First-principles data

non-crystalline Ga-Zn oxide of metal composition Ga:Zn = 1:2, Zn atom (bonded to 4 O; 3.27 Å from the defect) at an O vacancy holding one H (charge +1; as H on metal; the missing O was bonded to 2 Ga and 1 Zn; nearest metals Ga at 1.7 Å, Zn at 2.9 Å, Ga at 3.0 Å, Zn at 3.4 Å and Zn at 3.4 Å); HSE06 on r²SCAN geometries (remark: such values missed their lab check; a learned potential made the glass); ⁶⁷Zn NMR quadrupolar coupling parameter C_Q: 17.8 MHz
clean gold (111) surface, ordered monolayer of the alkyne C20H38 (R-C≡CH → RCC* + ½ H2, R = octadecyl), molecules packed at 5.49 per nm², 2 to a cell; r²SCAN+rVV10 on rev-vdW-DF2 geometries (remark: this kind of calculation missed its lab check; such changes were mostly too negative; without the herringbone reconstruction); WF shift vs. uncoated substrate: -2.18 eV
gaseous WCl5(OMe2)⁺, singlet, cation of: pentachloro(dimethyl ether)tungsten; ωB97X-D3(BJ); shortest center-to-ligand W-Cl distance: 2.182 Å; center-to-ligand d_max(W–Cl): 2.251 Å; W–O distance: 2.212 Å; smallest ∠(Cl–W–Cl): 89 °; maximum Cl-W-Cl angle: 167 °; narrowest Cl–W–O angle: 83 °
cubic Rh [Fm-3m, no. 225], one boron atom captured by a single vacancy, vacancies in thermal equilibrium, B2H6 and H2 partial pressures of 1 bar each, neglecting compound formation; RPBE on rescaled r²SCAN geometries (remark: not checked against measurements); log₁₀ ceq (dissolved B atoms per host atom, T = 100 °C): -5.9
3-atom Ru nucleus on H-terminated Si(111) (1 H per top Si), lowest energy found, reactions with the surface allowed; DFT-PBEsol (remark: the same calculation in r2SCAN+rVV10 missed its lab check; it reacts with the surface, and a lower structure may well be missing); island binding energy per atom with respect to well-separated adatoms (> 0 if bound): 0.92 eV; energy per atom relative to the bulk metal: 1.13 eV; cohesive energy per atom of the adsorbed cluster, including its bonding to the surface, vs. free atoms (positive = bound): 6.64 eV
reaction Ru(CH2CHCHCH2)(PhEt)* + O* → Ru(PhEt)* + CH2CHCHCH2O* on Ru(0001), PhEt: ethylbenzene; rev-vdW-DF2 (remark: this method missed its lab check; only an estimate, as no saddle converged); E_act vs. separately adsorbed reactants: 1.95 eV
polar o-HfO2 co-doped on the cation sublattice with Lu (3.12%) and Ta (3.12%), zero pressure, single Hf30LuTaO64 SQS realization, uniform (no nucleation or domain walls) switching via Pbcm with through-plane O displacement past the cations; r²SCAN+rVV10; mean anion–cation relative displacement: 0.690 Å; average effective charge carried by an anion during switching: -2.04 e
splitting of surface-bound IrF into adsorbed iridium and fluorine atoms on Ir(211); rev-vdW-DF2; d(Ir–F) at the transition state for the bond being cleaved: 2.77 Å; rigid-slab imaginary frequency at the first-order saddle point, given as a positive number: 57 1/cm; q_Bader(ads) at the TS: -0.54 e; ΔZPE‡ (forward): -0.01 eV
WC [P-6m2], Ag migration by the vacancy mechanism, on W's site, paired with a vacancy of W; PBEsol on r²SCAN geometries (remark: the same calculation in r2SCAN missed its lab check); extrinsic diffusion activation energy (fixed vacancy concentration): 2.93 eV
dangling bond of As3≡Ga• type near the GaAs(110)/HfO2 interface, depth 0.9 Å in GaAs, interface 2 = lower (110) GaAs face meeting HfO2; hybrid DFT (HSE06) (remark: one site in one model); net spin magnetic moment in charge state -1: 0.00 Bohr magnetons; distance from the Ga atom to its nearest bonded neighbor, As, in the -1 charge state: 2.615 Å; partial charge of the gallium atom from intrinsic atomic orbitals, charge state -1: -0.18 e
freestanding rutile-type TiO2 (P42/mnm) nanosheet with (110) faces and a thickness of 6 cation layers, 2×1 surface cell, no adsorbates; r²SCAN+rVV10 (remark: not checked against measurements); surface stress f along the 5.90 Å cell axis (f > 0 for tension): 1.55 N/m; surface stress ⊥ 5.90 Å cell edge (+ tensile, − compressive): 2.40 N/m; unsigned shear surface stress along the cell's 5.90 Å side: 0.01 N/m
intermediate in the aqueous cleavage of the Si-H bond of Si(SiH3)3-H (a cluster model of silicon) by water, 3 further explicit waters, in pure water, associative path; at this point: adduct; B3LYP-D4/C-PCM; distance between the central Si and the leaving H: 1.602 Å; interatomic distance between Si and O in the new bond: 1.939 Å; angle between the newly formed bond and the leaving-group bond: 178 °
TiN(001)/m-HfO2(010)/TiN(001) (+7.5 O/nm²), O atom (bonded to 1 Ti at 1.95 Å and 2 Hf at 2.13 to 2.17 Å; 1.6 Å from the defect's centre; 1.9 Å into the monoclinic HfO2(010) from the electrode's outer plane) at an O vacancy (2.1 Å into the monoclinic HfO2(010) from the electrode's outer plane) in a stack; LAK ΔSCF on r²SCAN geometries (remark: atoms' shifts narrowly missed their lab check; one small model of the interface; includes a wider rearrangement of the stack); change in the same atom's O 1s binding energy on introducing the defect: 0.43 eV
otherwise H-saturated Si(001)(2×1) containing rebonded SB steps, reaction SiH3CH3(g) → SiH2CH3* + H* (dissociative adsorption) at two neighbouring rebonded atoms at a step's foot (bare Ge and bare Ge), A = 4.73 nm² per surface cell; r²SCAN+rVV10; Si–Ge distance for the bond formed in the reaction, in the product: 2.37 Å; H–Ge distance for the bond formed in the reaction, in the product: 1.54 Å
amorphous InGaZn4O7 with an amorphous Al2O3 overlayer, added N atom (bonded to 1 H at 1.00 Å, 1 Ga at 1.88 Å, 1 Al at 1.90 Å and 1 Zn at 1.95 Å; 0.4 Å into the amorphous Al2O3 from the interface) at an O vacancy with added NH (charge 0; at the interface) in a stack; PBEsol ΔSCF on HSE06 geometries (remark: atoms' shifts narrowly missed their lab check; one small model of the interface; includes a wider rearrangement of the stack; atoms move off their sites); XPS binding energy of N 1s from the valence-band edge of amorphous InGaZn4O7, with single-line calibration to experiment: 396.03 eV
gas-phase reaction CuCp(N2) → CuCp + N2; a collision-limit estimate on r²SCAN-D4//PBE0-D3(BJ) (remark: not checked against measurements); log10 of the upper limit to the high-pressure-limit rate constant (s⁻¹) at 200 °C: -0.5; log10 of the upper limit to the high-pressure-limit rate constant (s⁻¹) at 300 °C: 2.6; log10 of the upper limit to the high-pressure-limit rate constant (s⁻¹) at 400 °C: 4.8
gaseous AlH2(NHMe), name: dihydrido(methylamido)aluminium; binary-encounter-Bethe (BEB) theory on Hartree-Fock orbitals with an ωB97M-V threshold (remark: not checked against measurements); σ_ion (total, electron impact, 10 eV): 0.123 Å²; σ_ion (total, electron impact, 12 eV): 0.491 Å²; σ_ion (total, electron impact, 15 eV): 1.54 Å²; σ_ion (total, electron impact, 20 eV): 3.68 Å²; σ_ion (total, electron impact, 30 eV): 6.59 Å²; σ_ion (total, electron impact, 50 eV): 8.74 Å²
amorphous In-Ga-Zn oxide (In:Ga:Zn = 10:1:1), O atom (bonded to 4 In; 3.04 Å from the defect) at an O vacancy holding one H (charge -1; as H on metal; the missing O was bonded to 3 In; nearest metals In at 2.1 Å, In at 2.1 Å, In at 3.1 Å, In at 3.6 Å and Ga at 3.7 Å); DFT (r2SCAN) (remark: not checked against measurements; a learned potential made the glass; it may ionize in a larger cell; metals trap two of the electrons, and in HSE06 such forms are almost never as stable as charge +1; includes a lasting rearrangement of the glass; without the cell's charged background, about 0.2 eV higher per unit of positive charge; with the core hole its sign may differ); O 1s binding energy shift in the initial-state approximation, relative to the O mean in the pristine film: 0.10 eV; O 1s binding energy shift in the initial-state approximation, relative to the same atom without the defect: 0.04 eV
monoclinic (P21/c) Hf0.5Zr0.5O2, clamped to the polar phase's (001) plane at -2% biaxial strain, in its own lowest orientation, one quasi-random Hf16Zr16O64 cell; DFT-PBEsol (remark: not checked against measurements); direction-averaged clamped-strain static permittivity: 18.5; static permittivity normal to the film at fixed strain, with its long axis along the film's normal and its twofold axis in the film's plane: 15.6; ⟨ε∞⟩: 5.17; minimum principal static dielectric constant (clamped, constant strain): 15.4; intermediate principal low-frequency dielectric constant at constant strain, ionic plus electronic: 19.4; largest principal static dielectric constant at fixed strain: 20.6
dissociation of adsorbed SiF3I into adsorbed SiF3 and I on the Co/Si-terminated CoSi(100) surface; optB88-vdW//rev-vdW-DF2 (remark: the same calculation in rev-vdW-DF2 missed its lab check); activation energy (Ea) relative to the adsorbed reactant state: 0.22 eV; transition-state energy relative to the gas-phase reactant: -0.56 eV
anatase TiO2:Al,Sb (4 Al and 4 Sb at Ti sites, 8-formula-unit cell), minimum-energy configuration among those examined, no residual stress, sp. gr. P2/c, anatase parent-cell axes (a ≤ b); DFT (LDA) (remark: not checked against measurements); a-axis length: 3.779 Å; cell parameter along the b axis: 3.779 Å; cell length c: 9.459 Å; formula unit volume Vfu: 33.77 Å3; largest departure of a unit-cell angle from 90°: 0.3 °
the gas-phase dissociative ionization e⁻ + BMe2(NSi2H6) → BMe(NSi2H6) + CH3⁺ + 2 e⁻; ωB97M-V//ωB97X-D3(BJ) (remark: not checked against measurements); 0 K thermochemical threshold energy: 14.16 eV
the gas-phase reaction COF2 → COF + F; a collision-limit estimate on PBE0-D3(BJ) (remark: not checked against measurements); log10 of the upper limit to the high-pressure-limit rate constant (s⁻¹) at 200 °C: -37.7; log10 of the upper limit to the high-pressure-limit rate constant (s⁻¹) at 300 °C: -28.0; log10 of the upper limit to the high-pressure-limit rate constant (s⁻¹) at 400 °C: -21.2
chlorine substituting for oxygen in amorphous indium gallium oxide with In:Ga = 1:5, on a host O site, original nearest neighbours Ga (1.85 Å), Ga (1.86 Å) and In (2.18 Å); hybrid DFT (HSE06) (remark: a learned potential made the glass; not checked against measurements; one site in one model); ΔE_rxn of O vacancy filling (½Cl2 reference, charge 0 → +1, EF = EC, negative when favored): -1.24 eV; ΔE_rxn of O vacancy filling (½Cl2 reference, charge +2 → +1, EF = EC, negative when favored): -3.00 eV
gaseous MoF2Cl2, name: dichlorodifluoromolybdenum; ωB97X-D3(BJ); Mo Hirshfeld charge: 0.81 e; per-atom F Hirshfeld charge: -0.23 e; per-atom Cl Hirshfeld charge: -0.17 e; unpaired spin population on molybdenum from Hirshfeld analysis: 1.56; spin population (Hirshfeld) of each fluorine atom: 0.09; spin population (Hirshfeld) of each chlorine atom: 0.13
the reaction Ti(cyclo[CCHCHCHCH])* → Ti* + cyclo[CCHCHCHCH]* on Si-terminated C49-TiSi2(021) (axes a < c < b); rev-vdW-DF2 (remark: this method puts whole depositions too far uphill); reaction energy relative to isolated adsorbed species, without coadsorbate interactions: 1.42 eV
the aqueous cleavage of the Si-O bond of SiF2-O in the ring SiF2O(SiH2O) (a cluster model of strained SiO2) by OH⁻, 3 further explicit waters, etchant at 1 mol/L, associative path; DLPNO-CCSD(T)/CBS//B3LYP-D4 plus ωB97M-V/SMD solvation (remark: this method missed its lab check; the change with temperature is unreliable; rough, as its top isn't a saddle); log10(k_Eyring/s⁻¹) per bond at 80 °C with 1 mol/L etchant: 5.9
gas-phase reaction ZnH(nPr) → Zn + C3H8; ωB97M(2)//PBE0-D3(BJ) (remark: not checked against measurements); reaction enthalpy change, ΔH_rxn (298 K): -41.2 kJ mol⁻¹
an extra Al atom in amorphous SnO2, Fermi level at mid-gap; r²SCAN+rVV10 on r²SCAN geometries (remark: not checked against measurements; a learned potential made the glass); minimum-energy charge state q: 3 e
wz-ZnO with a cation-site Mg concentration of 16.7%, (0001) film, equibiaxial strain -1%, one SQS realization (Zn40Mg8O48), lowest unconstrained path found for polarization switching in 48 f.u.; DFT (LDA) (remark: not checked against measurements); activation barrier for ferroelectric switching: 67.4 meV per formula unit
HfCl4 on OH/H-terminated GaN(10-10), one OH per top Ga and one H per top N, molecularly adsorbed at 1.01 per nm²; r²SCAN+rVV10 (remark: not checked against measurements); E_slab+ads − E_slab − E_ads,free: -2.54 eV
gas-phase negative ion formation via e⁻ + ZrCl2Br2 → ZrClBr2 + Cl⁻; r²SCAN-D4//ωB97X-D3(BJ) (remark: not checked against measurements); 0 K thermochemical threshold energy: 1.36 eV